First-principles data

Tl2GeF6 [P-3m1] / DFT (r2SCAN) / formation energy -2.46 eV/atom
SnHgRb₂S₄ [I-4, tetragonal], spin polarization neglected / hybrid DFT (HSE06) / formation energy -0.82 eV/atom
CaLaN [P4/nmm] / DFT (r2SCAN) / formation energy -0.97 eV/atom
ZnNi₂La₂ [Immm, orthorhombic] / DFT (r2SCAN) / formation energy -0.32 eV/atom